First-principles data

compound  symmetry  system  functional  remark  formation energy E_f [eV]
Na2MgZnAs2  P-4m2  neutral Na vacancy, under -2% of biaxial strain in the (001) plane, 24-atom cell, from the pure elements  PET-OMat-S (machine-learned potential)  -  1.25
WMoS2Se2  P3m1  neutral missing S atom (site 1 of 4), 36-atom cell, from the pure elements  LDA  doubtful: it includes the strain energy of another functional's geometry  3.52
Na2PtC2  P-3m1  neutral C vacancy, 30-atom cell, from the pure elements  PBEsol  doubtful: it includes the strain energy of another functional's geometry  3.70
Ga4AlP5  Cm  neutral P vacancy (site 4 of 5), 30-atom cell, from the pure elements  PET-OMat-S (machine-learned potential)  -  3.18
SnSiO4  P2_1  neutral O self-interstitial, 24-atom cell, from the pure elements  PBE  -  1.28
Sr2GaAl2Ge  Pmm2  neutral missing Ge atom, 24-atom cell, from the pure elements  MACE-MPA-0 (machine-learned potential)  -  2.24
HfTiSi4  Amm2  neutral missing Si atom (next to 2 Hf, 6 Si and 2 Ti), under -2.4% of biaxial strain in the (010) plane (on the ordered crystal's own axes), 30-atom cell, from the pure elements  PET-MAD-S 1.6 (machine-learned potential)  -  1.42
SrSe2  I4/mcm  neutral Se vacancy, 24-atom cell, Se-rich  PBEsol  -  0.92